formula; symmetry; system; method; remark; result
zirconium diboride (ZrB2); P6/mmm; Ta_Zr; optB86b-vdW on r2SCAN geometries; "not checked against measurements; may not be converged with the cell's size"; solution energy (against bulk Ta and bulk Zr) 0.98 eV
Rh(CH2CHCH2)3* → Rh(CH2CHCH2)2(CH2CHCH)* + H* on Rh(111) precovered with 10.2 O/nm²; -; lateral cell area: 1.57 nm²; RPBE//rev-vdW-DF2; "the clean surface was searched harder than the layer; it binds differently on the clean surface"; energy of the transition state less that on the clean surface, both relative to the gas 0.17 eV
amorphous 5:1:6 indium-gallium-zinc oxide; -; O atom (bonded to 1 In and 2 Zn at 1.92 to 2.11 Å), pristine structure from quench run 6; DFT (r2SCAN); "such values missed their lab check; a learned potential made the glass"; "quadrupole coupling C_Q of ¹⁷O 4.41 MHz; field-gradient asymmetry η 0.88"
acid hydrolysis of the Hf–O bond in the HfO2 cluster model Hf(OH)3-OHf(OH)3 by aqueous H3O⁺; -; microsolvated by 4 additional H2O, c(etchant) = 1 mol/L, bond hydrolysis; LC-ωPBE-D3(BJ)/SMD//B3LYP-D4; "this method missed its lab check; includes the metal's uptake of water; the metal may hold too few waters; forms with a further bridge, which can be much lower, were left out"; "Gibbs energy of the reactant complex relative to the separated reactants (25 °C) -149.3 kJ/mol; Gibbs energy of the transition state relative to the separated reactants (Hf-O breaks, 25 °C) -89.7 kJ/mol; Gibbs energy of the product complex relative to the separated reactants (25 °C) -129.7 kJ/mol"